Simulation summary

Q: What does DD-RSH-CAM give for a fluorine-on-sulfur substitution (F_S) in P2S7 (space group P21/c) (4e site (0.45, 0.1, 0.62))?
A: The transition level above valence band (+1/-1) is 2.24 eV and the transition level below conduction band (+1/-1) is 1.46 eV.

Q: What does r2SCAN with HSE06 band edges give for a bromine-on-selenium substitution (Br_Se) in PdSe (space group P42/mbc) (site multiplicity 16, Wyckoff letter i, coordinates 0.11, 0.82, 0.22) (remark: further charges may be stable)?
A: The transition level above valence band (+1/0) is 0.91 eV and the transition level below conduction band (+1/0) is 0.01 eV.